Computed values

- ε-indium(II) selenide: PET-OMAD-S+D3(BJ) (machine-learned potential) volume 27.3 Å³/atom